Calculated properties

[GGA-PBEsol] GeSn₂N₄ in P2₁/m, no. 11, -2% axial strain in the [001] direction (remark: doubtful): direction-averaged hole mass m_h (harmonic mean) = 6.035 m_e
[PBE+D3(BJ)] MoSSe in P6̄m2, no. 187, -1.5% axial strain in the [112̄0] direction: direction-averaged hole mass m_h (harmonic mean) = 0.824 m_e, E_strain = 2.814 meV atom⁻¹, longitudinal stress in uniaxial tension (+) or compression (−) = -3.139 GPa
[optB88-vdW] pre-perovskite PbTiO₃, -1% axial strain in the [110] direction: direction-averaged hole mass m_h (harmonic mean) = 1.397 m_e, E_strain = 0.471 meV atom⁻¹, longitudinal stress in uniaxial tension (+) or compression (−) = -1.001 GPa
[PBE+D3(BJ)] Mo2S3Te in Imm2: direction-averaged hole mass m_h (harmonic mean) = 2.639 m_e